Simulation summary

trirutile MgO6Sb2, (110) facet / r²SCAN / VBM depth below vacuum: 7.7 eV
Zn3MnS4 (P3m1), (11-20) surface / r2SCAN+rVV10 / VBM depth below vacuum: 6.1 eV
Mg2GeSiN4 (Pc), (010) surface / r²SCAN / VBM depth below vacuum: 4.8 eV
chalcopyrite MgP2Si (I-42d), (110) facet / r2SCAN+rVV10 / VBM depth below vacuum: 5.7 eV
CaCs2Se2 (Ibam), (010) facet / r2SCAN+rVV10 / VBM depth below vacuum: 3.8 eV
SSiTe (C2/m), (101) facet / r²SCAN / VBM depth below vacuum: 5.8 eV
O3PbSi (R-3), (0001) facet / r2SCAN+rVV10 / VBM depth below vacuum: 4.9 eV
Li3CuS2 (Ibam), (121) surface / r2SCAN+rVV10 / VBM depth below vacuum: 4.3 eV
orthorhombic O5V2 (Pmmn), (001) facet / r2SCAN+rVV10 / VBM depth below vacuum: 9.0 eV
AlNaSe2 (I4/mcm), (110) facet / r²SCAN / VBM depth below vacuum: 4.4 eV
zircon-type AsHoO4, (100) facet / r²SCAN (remark: 4f levels left out) / VBM depth below vacuum: 7.8 eV
hexagonal Bi2Ge2Te5 (P-3m1), (0001) facet / r2SCAN+rVV10 / VBM depth below vacuum: 5.2 eV